r2SCAN run on BaAuSF (Cmme, no. 67), 197Au Mössbauer spectrum finished: Au quadrupole splitting = -4.86 mm/s, Vzz(Au) = -42.8 ×10²¹ V/m², quadrupole asymmetry parameter for gold = 0.66
r2SCAN run on PtCu4Au3 (I4/mmm, no. 139) finished: Vzz(Pt) = 6.94 ×10²¹ V/m², quadrupole asymmetry parameter for platinum = 0.00
r2SCAN+rVV10 run on Mg2HgCdSe4 (I-42m) finished: magnitude of the Hg quadrupole coupling constant = 17.5 MHz, position of the highest-frequency peak in the mercury NQR spectrum = 8.75 MHz
HSE06+SOC run on CuHg2BSe4 (I-4) finished: 300 K intrinsic carrier concentration = 1.4e+13 cm⁻³, 600 K intrinsic carrier concentration = 2.4e+16 cm⁻³, 900 K intrinsic carrier concentration = 4.2e+17 cm⁻³
r2SCAN+SOC run on Zr2Co3Ni (R-3m, no. 166) finished: orbital contribution to the Zr magnetic moment with spins oriented along the c axis = -0.009 μ_B, μ_orb of Zr (spins ∥ a) = -0.018 μ_B, μ_orb of Ni (spins ∥ a) = 0.018 μ_B
r2SCAN run on YIrSn3 (I4mm, no. 107) finished: Vzz(Ir) = -9.19 ×10²¹ V/m², quadrupole asymmetry parameter for iridium = 0.00, magnitude of the Ir quadrupole coupling constant = 181 MHz, position of the highest-frequency peak in the iridium NQR spectrum = 90.7 MHz
r2SCAN+U run on Ca2W3O8 (Cm, no. 8) finished: rms atomic displacement of calcium per Cartesian direction at 0 K = 0.046 Å, rms atomic displacement of tungsten per Cartesian direction at 0 K = 0.025 Å, rms atomic displacement of oxygen per Cartesian direction at 0 K = 0.052 Å
r2SCAN run on Ca2Rh3IrGe4 (P-4m2, no. 115), 193Ir Mössbauer spectrum finished: Ir quadrupole splitting = 0.61 mm/s, Vzz(Ir) = 3.98 ×10²¹ V/m², quadrupole asymmetry parameter for iridium = 0.00